GaAsTe (space group Pmc21) by rev-vdW-DF2 → density ρ 5.11 g cm⁻³, energy above the convex hull of competing phases 35 meV per atom